DFT results

According to r2SCAN+rVV10, amorphous Ge50Si8S42 (remark: a learned potential made the glass) has a mass density (ρ) of 3.657 g/cm³, a tensile modulus of 43.1 GPa, an average atomic coordination of 3.12, a mean nearest-neighbour bond distance of 2.354 Å and an energy of formation from the elements of -0.181 eV per atom.
At the r2SCAN meta-GGA level, a-(Si₀.₅₄Ge₀.₄₆)O₂ (remark: a learned potential made the glass) shows an ε_s of 4.42.
At the r2SCAN meta-GGA level, amorphous Ge29Se36S35 (remark: a learned potential made the glass) shows an ε_s of 6.35.
According to r2SCAN with HSE06's shift, a-Zn-In-W-O (cation ratio Zn:In:W = 54:26:20) (remark: a learned potential made the glass) has a calculated E_g (Tauc) of 3.35 eV and a refractive index at 633 nm of 2.058.
According to r2SCAN+rVV10, amorphous Ge5Se55S40 (remark: a learned potential made the glass) has a mass density (ρ) of 3.374 g/cm³, a tensile modulus of 10.9 GPa, an average atomic coordination of 2.10, a mean nearest-neighbour bond distance of 2.251 Å and an energy of formation from the elements of 0.0561 eV per atom.
According to r2SCAN+rVV10, amorphous germanium-tellurium-selenium (15 at.% Ge, 50 at.% Te and 35 at.% Se) (remark: a learned potential made the glass) has a mass density (ρ) of 5.007 g/cm³, a tensile modulus of 16.3 GPa, an average atomic coordination of 2.38, a mean nearest-neighbour bond distance of 2.574 Å and an energy of formation from the elements of -0.0243 eV per atom.
According to r2SCAN+rVV10, amorphous silicon-tellurium-sulfur (5 at.% Si, 50 at.% Te and 45 at.% S) (remark: a learned potential made the glass) has a mass density (ρ) of 4.251 g/cm³, a tensile modulus of 16.2 GPa, an average atomic coordination of 2.27, a mean nearest-neighbour bond distance of 2.493 Å and an energy of formation from the elements of 0.0203 eV per atom.
According to r2SCAN meta-GGA, amorphous B65N35 at 2.482 g/cm³ (remark: a learned potential made the glass) has an ε_s of 9.00.
According to r2SCAN with HSE06's shift, amorphous Si63K30P7 oxide (remark: a learned potential made the glass) has a calculated E_g (Tauc) of 6.48 eV and a refractive index at 633 nm of 1.480.
According to r2SCAN with HSE06's shift, a-Hf₃₈.₅O₃₀.₈N₃₀.₈ (remark: a learned potential made the glass) has a calculated E_g (Tauc) of 3.17 eV and a refractive index at 633 nm of 2.496.
According to r2SCAN+rVV10, a-La₁₉.₈Zr₁₉.₈O₄₂.₂N₁₈.₁ (remark: a learned potential made the glass) has a mass density (ρ) of 5.842 g/cm³, a tensile modulus of 99.9 GPa, an average cation coordination of 6.06, a mean nearest-neighbour bond distance of 2.330 Å and an energy of formation from the elements of -3.04 eV per atom.
At the r2SCAN+rVV10 level, amorphous Sb18Ge12Ag10Se60 (remark: a learned potential made the glass) shows a mass density (ρ) of 5.194 g/cm³, a tensile modulus of 22.7 GPa, an average atomic coordination of 2.98, a mean nearest-neighbour bond distance of 2.571 Å and an energy of formation from the elements of -0.165 eV per atom.
According to r2SCAN+rVV10, a-(Ti₀.₅Zr₀.₅)O₂ (remark: a learned potential made the glass) has a mass density (ρ) of 4.792 g/cm³, a tensile modulus of 132 GPa, an average cation coordination of 6.14, a mean nearest-neighbour bond distance of 2.046 Å and an energy of formation from the elements of -3.48 eV per atom.
According to r2SCAN with HSE06's shift, amorphous P5Se70Te25 (remark: a learned potential made the glass; this method failed a lab check: Tauc gap, between like materials) has a calculated E_g (Tauc) of 0.984 eV.
At the r2SCAN meta-GGA level, a-Si-Ti-La-Sr-O (cation ratio Si:Ti:La:Sr = 50:25:16:9) (remark: a learned potential made the glass) shows an ε_s of 11.2.
According to r2SCAN with HSE06's shift, a-Ta-Bi-Zn-Al-O (cation ratio Ta:Bi:Zn:Al = 58:25:9:8) (remark: a learned potential made the glass) has a calculated E_g (Tauc) of 4.35 eV and a refractive index at 633 nm of 2.164.
At the r2SCAN meta-GGA level, amorphous Ge31Te49Se20 (remark: a learned potential made the glass) shows an ε_s of 18.9.
According to r2SCAN with HSE06's shift, a-Al-Si-O (cation ratio Al:Si = 67:33) (remark: a learned potential made the glass) has a calculated E_g (Tauc) of 5.97 eV and a refractive index at 633 nm of 1.606.
At the r2SCAN meta-GGA level, a-La-Si-Al-O (cation ratio La:Si:Al = 42:39:19) (remark: a learned potential made the glass) shows a form. energy of -3.327 eV per atom.
At the r2SCAN meta-GGA level, amorphous germanium-arsenic-tellurium-selenium (23 at.% Ge, 29 at.% As, 9 at.% Te and 39 at.% Se) (remark: a learned potential made the glass) shows an ε_s of 13.2.
At the r2SCAN+rVV10 level, amorphous Sr/Mg-doped SiO₂ (14 cation % Sr and 9 cation % Mg) (remark: a learned potential made the glass) shows a mass density (ρ) of 2.675 g/cm³, a tensile modulus of 68.1 GPa, an average cation coordination of 4.38, a mean nearest-neighbour bond distance of 1.863 Å and an energy of formation from the elements of -3.04 eV per atom.
According to r2SCAN+rVV10, amorphous Ge47Sb23S30 (remark: a learned potential made the glass) has a mass density (ρ) of 4.691 g/cm³, a tensile modulus of 43.5 GPa, an average atomic coordination of 3.22, a mean nearest-neighbour bond distance of 2.514 Å and an energy of formation from the elements of -0.0236 eV per atom.
According to r2SCAN with HSE06's shift, amorphous Nb-doped TiO₂ (11 cation % Nb) (remark: a learned potential made the glass) has a calculated E_g (Tauc) of 4.04 eV and a refractive index at 633 nm of 2.422.
At the r2SCAN meta-GGA level, amorphous arsenic-selenium (23 at.% As and 77 at.% Se) (remark: a learned potential made the glass) shows an ε_s of 8.90.
At the r2SCAN with HSE06's shift level, a-Si₂₅.₉Ca₁₅.₂O₄₃N₁₅.₉ (remark: a learned potential made the glass) shows a calculated E_g (Tauc) of 5.37 eV and a refractive index at 633 nm of 1.747.
At the r2SCAN+rVV10 level, a-Ti-Pb-Bi-O (cation ratio Ti:Pb:Bi = 75:15:10) (remark: a learned potential made the glass) shows a mass density (ρ) of 5.381 g/cm³, a tensile modulus of 87.8 GPa, an average cation coordination of 5.77, a mean nearest-neighbour bond distance of 2.094 Å and an energy of formation from the elements of -2.92 eV per atom.
According to r2SCAN with HSE06's shift, amorphous indium-germanium-antimony-tellurium (20 at.% In, 30 at.% Ge, 12 at.% Sb and 38 at.% Te) (remark: a learned potential made the glass) has a refractive index at 1550 nm of 4.971.
According to r2SCAN meta-GGA, a-Hf₃₂.₇Zr₅.₈O₃₀.₈N₃₀.₈ (remark: a learned potential made the glass) has an ε_s of 26.1.
According to r2SCAN meta-GGA, a-Si₃₂.₅Al₃.₆O₅₁.₁N₁₂.₈ (remark: a learned potential made the glass) has an ε_s of 5.12.
At the r2SCAN+rVV10 level, amorphous Si48B27Mg25 oxide (remark: a learned potential made the glass) shows a mass density (ρ) of 2.337 g/cm³, a tensile modulus of 58.3 GPa, an average cation coordination of 3.93, a mean nearest-neighbour bond distance of 1.692 Å and an energy of formation from the elements of -2.85 eV per atom.
At the r2SCAN+rVV10 level, a-Zn-W-Mg-O (cation ratio Zn:W:Mg = 70:20:10) (remark: a learned potential made the glass) shows a mass density (ρ) of 5.910 g/cm³, a tensile modulus of 77.8 GPa, an average cation coordination of 4.53, a mean nearest-neighbour bond distance of 1.961 Å and an energy of formation from the elements of -1.91 eV per atom.
At the r2SCAN+rVV10 level, amorphous germanium-antimony-sulfur (16 at.% Ge, 45 at.% Sb and 39 at.% S) (remark: a learned potential made the glass) shows a mass density (ρ) of 4.665 g/cm³, a tensile modulus of 28.5 GPa, an average atomic coordination of 2.84, a mean nearest-neighbour bond distance of 2.579 Å and an energy of formation from the elements of -0.0781 eV per atom.